DFT results

optB88-vdW//rev-vdW-DF2 gives CH3Cl adsorbed on Ni/Si-terminated NiSi(010) (axes b < a < c) (remark: the same calculation in rev-vdW-DF2 missed its lab check on binding energies) a free energy of adsorption with harmonic vibrational contributions at 200 °C and 10 Pa of 0.66 eV, a free energy of adsorption with harmonic vibrational contributions at 300 °C and 10 Pa of 0.87 eV and a free energy of adsorption with harmonic vibrational contributions at 400 °C and 10 Pa of 1.08 eV.
PBEsol gives Sn at a (112̄1)[11̄00] STGB in hcp Ru (solute coverage 1.19 atoms/nm²) (remark: the same calculation in r2SCAN missed its lab check) a segregation energy at the most favorable segregation site, referenced to the lowest-energy bulk Ru site (negative means segregation is favorable) of -0.55 eV.
rev-vdW-DF2 predicts that the band of the less bonded N-H stretch of hydrogen-bonded NH2 bonded to Ga (3 modes per cell) on GaN(0001), with NH2 on three in four of the top Ga atoms and NH3 on the rest (1.0 nm² cell) (remark: the slab has an unscreened polarization field) has an average length of the bonds undergoing the stretching vibration of 1.027 Å.
HSE06 on r2SCAN geometries gives an In atom (bonded to 6 O; 3.75 Å from the defect) at an O vacancy (charge 0; the missing O was bonded to 3 In and 1 Ga; nearest metals Ga at 1.8 Å, In at 2.0 Å, In at 2.3 Å, In at 2.6 Å and Ga at 3.6 Å) in InGaZnO₄ with an amorphous structure (remark: such values missed their lab check, which had only other elements; a learned potential made the glass; it may ionize in a larger cell) a ¹¹⁵In nuclear quadrupole coupling constant (C_Q) of 160 MHz.
transition-state theory on rev-vdW-DF2//r2SCAN+rVV10 gives the reaction N-[C2H6ClSi]* + Hf(NMe2)4 → N-Hf(NMe2)3* + [C2H6ClSi]NMe2 (Hf(NMe2)4 = tetrakis(dimethylamido)hafnium) at a full inhibitor layer of dichlorodimethylsilane (bound by SiMe2Cl2 + H* → SiC2H6Cl* + HCl; 2.6 per nm²) on amorphous Si₃N₄ with surface densities of 4.3 NH₂ and 4.3 NH per nm² (supercell area 1.16 nm², p_gas = 10 Pa) (remark: not checked against measurements; from a constrained structure, not a true saddle; its edge-sharing tetrahedra may be unusually reactive; one patch of a glass that a learned potential made; the slab has a lower form; with estimated vibrations) a log10 of the forward rate constant from the adsorbed state (s⁻¹) at 250 °C of -36.7.
r²SCAN gives iron-doped wurtzite AlN (16.7% of cation sites) (stress-free, Al₄₀Fe₈N₄₈ SQS supercell, one configuration, monodomain) (remark: not checked against measurements; an electronic state is unsure) a stiffness tensor element c11 of 375 GPa, a stiffness tensor element c12 of 140 GPa, a stiffness tensor element c13 of 115 GPa, a stiffness tensor element c33 of 355 GPa and a stiffness tensor element c44 of 109 GPa.
RPBE gives the Al adatom on Al-terminated L12 Al3Zr(110) (ideal surface with the energetically preferred termination) (remark: the same calculation in r2SCAN missed its lab check on pure metals' adatoms) an Em (∥ [001]) of 0.68 eV, a Q∥ (E_f + Em) for diffusion parallel to [001], stoichiometric crystal at 300 °C of 1.10 eV, an energy barrier for migration parallel to [001] from the lowest metastable minimum on the path of 0.36 eV, a barrier height for migration crosswise to [001] of 0.34 eV and a sum of formation and migration energies for diffusion across [001], stoichiometric composition at 300 °C of 0.76 eV.
rev-vdW-DF2 predicts that the reaction SiFN(CH3)2* → N(CH3)2* + SiF* on Si-terminated IrSi(011) (axes b < a < c) (remark: not checked against measurements) has a ΔE of reaction with adsorbates at infinite separation of 0.73 eV.
HSE06 predicts that an As-for-Si substitution complexed with an As-for-Si substitution (AsSi–AsSi) in low quartz (SiO₂) (charge +1, spin 1/2, about C1 symmetry, nucleus: Si with 4 O at 1.61 to 1.64 Å, 3.19 Å from the atom with the most spin) (remark: this charge is never the stable one; the isotropic part lacks core polarization) has a smallest-magnitude principal value of the ²⁹Si hyperfine tensor of -27.5 MHz, an intermediate-magnitude principal value of the ²⁹Si hyperfine tensor of -27.5 MHz and a ²⁹Si principal hyperfine coupling constant of largest magnitude of -34.0 MHz.
ωB97M-V without VV10//ωB97X-D3(BJ) gives gaseous Sb(CF3) (name: (trifluoromethyl)antimony) (remark: not checked against measurements) an isotropic static electronic polarizability of 8.58 Å^3.
r²SCAN gives an In atom (bonded to 5 O at 2.04 to 2.18 Å) in amorphous In-Ga-Zn oxide (In:Ga:Zn = 4:2:3) (defect-free, quenched sample 1) (remark: such values missed their lab check, which had only other elements; a learned potential made the glass) a ¹¹⁵In nuclear quadrupole coupling constant (C_Q) of 295 MHz and a ηQ of 0.34.
HSE06-D3(BJ)//r2SCAN+rVV10 gives tetrakis(dimethylamido)hafnium adsorbed on a full inhibitor layer of bis(dimethylamino)dimethylsilane (bound by SiMe2(NMe2)2 + 2 H* → SiC4H13N* + C2H7N; 2.0 per nm²) on amorphous WO₃, OH coverage 4.1 nm⁻² (native WOx model) (simulation cell cross-section 1.46 nm²) (remark: not checked against measurements; one patch of a glass that a learned potential made; other bonds change too) a ΔE_ads for the molecularly adsorbed state (negative = stable) of -0.83 eV.
r²SCAN gives C at an interstitial site complexed with F at an interstitial site (Cᵢ–Fᵢ) in Si-I (charge state -1) (remark: such values missed their lab check; one k-point can split like atoms by about 0.3 eV; the frozen core may make Si's shifts 10 to 20% too large) a defect-induced change in the 2p binding energy of one silicon atom 1.0 Å from the center of the defect (initial-state model, relative to the perfect crystal) of -0.12 eV, a defect-induced change in the 2p binding energy of one silicon atom 1.9 Å from the center of the defect (initial-state model, relative to the perfect crystal) of -0.38 eV, an initial-state Si 2p core-level binding energy shift relative to the pristine crystal, averaged over 2 atoms at 2.8 Å from the defect center (lower value of 2 inequivalent site types at that distance) of -0.61 eV, a Si 2p BE(defective) − BE(pristine), initial state only, single atom, higher-valued of 2 kinds of site at 2.8 Å from the defect centre of -0.16 eV, a defect-induced change in the 2p binding energy of one silicon atom 3.0 Å from the center of the defect (initial-state model, relative to the perfect crystal) of -0.24 eV and an initial-state Si 2p core-level binding energy shift relative to the pristine crystal, averaged over 2 atoms at 3.6 Å from the defect center (lower value of 2 inequivalent site types at that distance) of -0.51 eV.
HSE06 on r2SCAN geometries predicts that a Zn atom (bonded to 4 O; to 5 O without the defect; 2.60 Å from the defect) at interstitial H (charge -1; as a hydroxyl; nearest metals Ga at 2.3 Å, In at 2.4 Å, Ga at 2.6 Å, Zn at 2.6 Å and In at 2.6 Å) in a-In–Ga–Zn–O with cation ratio In:Ga:Zn = 1:2:1 (remark: such values missed their lab check; a learned potential made the glass; metals trap two of the electrons, and in HSE06 such forms are almost never as stable as charge +1; includes a lasting rearrangement of the glass) has a ⁶⁷Zn quadrupole coupling constant (C_Q) of 30.4 MHz.
binary-encounter-Bethe (BEB) theory on Hartree-Fock orbitals with an ωB97M-V threshold predicts that gaseous MoCpMe(CO)3 (name: tricarbonyl(cyclopentadienyl)(methyl)molybdenum) (remark: not checked against measurements; Hartree-Fock's electronic state may differ from DFT's) has a total ionization cross section at an incident electron energy of 8 eV of 0.0659 Å², a total ionization cross section at an incident electron energy of 10 eV of 0.654 Å², a total ionization cross section at an incident electron energy of 12 eV of 2.00 Å², a total ionization cross section at an incident electron energy of 15 eV of 4.00 Å², a total ionization cross section at an incident electron energy of 20 eV of 8.60 Å² and a total ionization cross section at an incident electron energy of 30 eV of 16.6 Å².
r2SCAN+rVV10//rev-vdW-DF2 gives the reaction CH3C(O)2CC(CH2)O* → CH3C(O)O* + CH2C(C)O* on Mo(111) (remark: the same calculation in rev-vdW-DF2 missed its lab check) a reaction barrier measured from the adsorbed reactant of 0.56 eV.